Task: estimate the HSE12s result for the Sc-Pd-Ga compound ScPd2Ga4 (space group R-3m, No. 166) ([11-20] axis strained uniaxially by +1%).
Answer: atomic volume 16.8 A^3/atom